Simulation summary

r2SCAN meta-GGA run on ZrSi₂ (zirconium disilicide) (space group Cmcm), dissolved Ti, Δμi ≤ 0 and vacancy E_f ≥ 0 as the only bounds on the rich limits, no limits from other compounds (remark: this method missed its lab check) finished: equilibrium activation energy of diffusion by Zr vacancies, from its most stable site (Zr-rich) = 8.49 eV, equilibrium activation energy of diffusion by Zr vacancies, from its most stable site (Si-rich) = 6.42 eV
RPBE on r²SCAN geometries run on ZrC (space group Fm-3m), dissolved Ta, rich limits set by the pure elements or spontaneous vacancies, ignoring other compounds (remark: the same calculation in r2SCAN missed its lab check; this route is in doubt) finished: equilibrium activation energy of diffusion by Zr vacancies, from its most stable site (Zr-rich) = 11.59 eV, equilibrium activation energy of diffusion by Zr vacancies, from its most stable site (C-rich) = 10.71 eV